First-principles data

amorphous 3:2:1 indium-gallium-zinc oxide, Zn atom (bonded to 4 O; 3.99 Å from the defect) at an O vacancy holding one H (charge -1; as H on metal; the missing O was bonded to 2 In, 1 Ga and 1 Zn; nearest metals Ga at 1.9 Å, Zn at 2.1 Å, In at 2.2 Å, In at 2.4 Å and In at 3.6 Å); HSE06 on r²SCAN geometries (remark: such values missed their lab check; a learned potential made the glass; it may ionize in a larger cell; metals trap two of the electrons, and in HSE06 such forms are almost never as stable as charge +1); nuclear quadrupole coupling constant C_Q of ⁶⁷Zn 22.9 MHz
a-In-Zn-O (cation ratio In:Zn = 1:2), Zn atom (neighbours O at 1.86, 1.88 and 1.93 Å; nearest metal Zn at 2.86 Å; 2.34 Å from the defect) at an O vacancy (charge +2; the missing O was bonded to 2 In and 2 Zn; nearest metals Zn at 2.1 Å, Zn at 2.3 Å, In at 2.4 Å, In at 2.4 Å and Zn at 2.8 Å); r2SCAN meta-GGA (remark: such values missed their lab check; a learned potential made the glass; includes a lasting rearrangement of the glass); nuclear quadrupole coupling constant C_Q of ⁶⁷Zn 51.7 MHz; EFG asymmetry parameter η 0.41
amorphous 1:1:2 indium-gallium-zinc oxide, Zn atom (neighbours O at 1.89, 1.98, 2.04 and 2.07 Å; nearest metal Ga at 2.70 Å; 3.66 Å from the defect) at an O vacancy (charge +2; the missing O was bonded to 2 In and 1 Ga; nearest metals In at 2.3 Å, In at 2.3 Å, Ga at 3.2 Å, Ga at 3.3 Å and Ga at 3.3 Å); LAK on r²SCAN geometries (remark: such values missed their lab check; a learned potential made the glass; includes a lasting rearrangement of the glass); nuclear quadrupole coupling constant C_Q of ⁶⁷Zn -25.1 MHz; EFG asymmetry parameter η 0.67
a-In-Zn-O (cation ratio In:Zn = 1:3), Zn atom (bonded to 4 O; 2.41 Å from the defect) at an O vacancy (charge +2; the missing O was bonded to 2 In and 2 Zn; nearest metals Zn at 2.3 Å, Zn at 2.4 Å, In at 2.5 Å, In at 2.6 Å and Zn at 2.9 Å); LAK on r²SCAN geometries (remark: such values missed their lab check; a learned potential made the glass); nuclear quadrupole coupling constant C_Q of ⁶⁷Zn 37.4 MHz